Calculated properties

## CdCN2 in R-3m, -0.8% biaxial strain in the (0001) plane
HSE06 results
theoretical VBM–CBM gap: 3.64 eV

## ZrSi4C5 in P3m1
GFN1-xTB (tight binding) results
min. optical phonon freq. at Γ (imag. as negative): 52.78 1/cm

## 9R-BaRuO3 in R-3m
MS1 results
theoretical VBM–CBM gap: 0.00 eV

## Mg4Pt2GaSn in P-6m2, #187
MACE-MPA-0 (machine-learned potential) results
cell volume per atom: 19.0 A^3/atom

## NbCrMo2C2N2 in P-3m1, #164, uniaxial strain ε = +3% along [11-20]
PBEsol results
cell volume per atom: 9.9 A^3/atom

## Rh5TlAl4 in P4/mmm, #123
HSE03 results
N(E) within ~0.2 eV of EF: 0.224 states/eV per atom

## MgZnSe2 in P-6m2, #187, uniaxial strain ε = +2% along [0001]
LDA results
E_strained − E_unstrained: 2.213 meV per atom
σ_uniaxial (tensile > 0): 1.510 GPa

## Fe8GaP4 in I4/m, #87
r2SCAN results
net magnetization: 1.09 Bohr magnetons per atom

## NbSn in I4/mmm, #139
PET-OMat-S (machine-learned potential) results
formation enthalpy: -0.03 eV per atom

## Rh7Ni5 in Pmm2, #25
SevenNet-l3i5 (machine-learned potential) results
formation enthalpy: 0.03 eV per atom

## Hf7Mo in P4/mmm, #123
SevenNet-0 (machine-learned potential) results
cell volume per atom: 21.5 A^3/atom

## BaAg2GeS3Se in P2_1, #4
HSE06 results
theoretical VBM–CBM gap: 1.59 eV